Simulation summary

strontium iron lead oxide (Sr2FePbO6) (P21/c), Fe(Pb)^{0} defect, 40-atom cell, μi = μi(pure element) by DFT (r2SCAN) (remark: not the ground state) -> E_form -1.74 eV
calcium tin nitride (CaSnN2) (I-42d), Ca(i)^{0} defect, 32-atom cell, μi = μi(pure element) by DFT (r2SCAN) -> E_form 2.31 eV
Si5Ge4Sn (C2), neutral Sn vacancy, 40-atom cell, from the pure elements by MS-PBEl (remark: doubtful: it includes the strain energy of another functional's geometry) -> E_form 3.56 eV
cesium sodium thallium fluoride (Cs2NaTlF6) (Fm-3m), Na(i)^{0} defect, 40-atom cell, μi = μi(pure element) by PET-OMat-S (machine-learned potential) -> E_form -1.25 eV
CoNi2Cu intermetallic (P4/mmm), V(Co)^{0} defect, 32-atom cell, μi = μi(pure element) by DFT (PBEsol) -> E_form 2.02 eV
tantalum ruthenium silicide (TaRu3Si2) (P4/mmm), C(i)^{0} defect, 24-atom cell, μi = μi(pure element) by r²SCAN+SOC (remark: doubtful: it includes the strain energy of another functional's geometry) -> E_form -0.56 eV
SrZrPd2 intermetallic (P4/mmm), V(Sr)^{0} defect, 32-atom cell, μi = μi(pure element) by SevenNet-l3i5 (machine-learned potential) -> E_form 0.48 eV
barium bismuth selenide (Ba2Bi2Se5) (P-3m1), V(Se)^{0} defect (next to 3 Bi), 36-atom cell, μi = μi(pure element) by r²SCAN+D3(BJ) -> E_form 2.12 eV
cesium lithium titanium oxide (Cs2Li2TiO4) (P-1), V(O)^{0} defect (site 3 of 4), 36-atom cell, μi = μi(pure element) by hybrid DFT (HSE06) (remark: doubtful: it includes the strain energy of another functional's geometry) -> E_form 6.09 eV
Hf2SSe3 (P3m1), neutral Se vacancy (site 2 of 3), 24-atom cell, from the pure elements by DFT (LDA) (remark: doubtful: it includes the strain energy of another functional's geometry) -> E_form 3.81 eV
MgZr2Al (P4/mmm), neutral Al vacancy, 36-atom cell, from the pure elements by TM (remark: doubtful: it includes the strain energy of another functional's geometry) -> E_form 3.38 eV
ScPt5Pd2 (I4/mmm), neutral Pt-on-Pd antisite, 32-atom cell, from the pure elements by hybrid DFT (HSE06) (remark: doubtful: it includes the strain energy of another functional's geometry) -> E_form 0.03 eV
CaCu4In intermetallic (F-43m), V(Ca)^{0} defect, 24-atom cell, μi = μi(pure element) by DFT (PBEsol) -> E_form 2.29 eV
TiPd2Zn3 (P4mm), neutral Pd vacancy (next to 4 Pd, 1 Ti and 9 Zn), 24-atom cell, from the pure elements by hybrid DFT (HSE06) (remark: doubtful: it includes the strain energy of another functional's geometry) -> E_form 1.86 eV
Ca2PtAuN (P4/mmm), neutral Pt-on-Au antisite, 30-atom cell, from the pure elements by hybrid DFT (HSE06) (remark: doubtful: it includes the strain energy of another functional's geometry) -> E_form -0.22 eV
silver chromium tantalum sulfide (Ag2Cr3TaS8) (P2/m), V(S)^{0} defect (next to 2 Ag and 3 Cr), 28-atom cell, μi = μi(pure element) by SOGGA (remark: not the ground state; doubtful: it includes the strain energy of another functional's geometry) -> E_form 2.14 eV
L21 TiCu2In, Ti(Cu)^{0} defect, 32-atom cell, μi = μi(pure element) by DFT (r2SCAN) -> E_form 0.77 eV
Cd4S3Se (Pm), Cd(i)^{0} defect, 32-atom cell, μi = μi(pure element) by DFT (r2SCAN) -> E_form 2.26 eV
rubidium nickel sulfide (Rb2Ni3S4) (Fmmm), S(Ni)^{0} defect (site 2 of 2), 36-atom cell, μi = μi(pure element) by DFT (PBEsol) -> E_form 2.01 eV
Ga3AlP3Sb (R3m), V(P)^{0} defect (next to 4 Ga), 32-atom cell, μi = μi(pure element) by hybrid DFT (HSE06) (remark: doubtful: it includes the strain energy of another functional's geometry) -> E_form 2.95 eV
indium aluminum arsenide (InAlAs2) (Amm2), Al(As)^{0} defect (next to 1 Al, 1 As and 2 In), 48-atom cell, μi = μi(pure element) by DFT (PBEsol) -> E_form 0.02 eV
In8Se7S (P3m1), F(i)^{0} defect, 48-atom cell, μi = μi(pure element) by r²SCAN+D4 (remark: doubtful: it includes the strain energy of another functional's geometry) -> E_form -2.56 eV
LaYCu2 intermetallic (P4/mmm), V(La)^{0} defect, 32-atom cell, μi = μi(pure element) by DFT (r2SCAN) -> E_form 1.75 eV
LaNi2GeN (C2/c), V(Ni)^{0} defect, 30-atom cell, μi = μi(pure element) by r²SCAN+rVV10 (remark: doubtful: it includes the strain energy of another functional's geometry) -> E_form 1.43 eV
niobium rhodium silicide (NbRh5Si) (P4/mmm), Rh(Si)^{0} defect, 28-atom cell, μi = μi(pure element) by r²SCAN+SOC (remark: doubtful: it includes the strain energy of another functional's geometry) -> E_form 5.01 eV
Ta3V3Rh2 intermetallic (R32), Vac(Ta)^{0} defect, 32-atom cell, μi = μi(pure element) by N12 (remark: doubtful: it includes the strain energy of another functional's geometry) -> E_form 3.86 eV
Fe4PtPd3 intermetallic (Pmma), V(Pd)^{0} defect (site 2 of 3), 32-atom cell, μi = μi(pure element) by DFT (r2SCAN) -> E_form 2.01 eV
Sn5Ge3Si4 (P3m1), V(Sn)^{0} defect (site 5 of 5), 36-atom cell, μi = μi(pure element) by DFT (r2SCAN) (remark: doubtful: a label or description may not fit the structure that was computed) -> E_form 0.33 eV
ReTe2, neutral Te vacancy (site 1 of 4) in a sheet, 36-atom cell, Te-rich by PET-OMat-S (machine-learned potential) -> E_form 2.21 eV
Sr2Pd3AgBi4 intermetallic (P-4m2), V(Sr)^{0} defect, 30-atom cell, μi = μi(pure element) by DFT (PBEsol) -> E_form 3.34 eV
MgCd2Zn3O6 (Pm), neutral Cd vacancy (site 2 of 2), 24-atom cell, from the pure elements by DFT (r2SCAN) -> E_form 5.11 eV
Ba3Cu4P4 (P-3m1), neutral B interstitial, 33-atom cell, from the pure elements by PET-OMAD-S (machine-learned potential) -> E_form 0.26 eV